First-principles data

Calculations on Hf_Ti in tetragonal TiW7 [P4/mmm, no. 123] (1 out of 4) with PET-OMat-S (machine-learned potential) yield a substitution energy of 0.56 eV.